{"formula": "Y4Ge7", "sg": "P2_1", "xc": "r2SCAN", "a-axis lattice constant [Å]": 5.858, "unit cell dimension b [Å]": 11.76, "unit-cell parameter c [Å]": 7.410}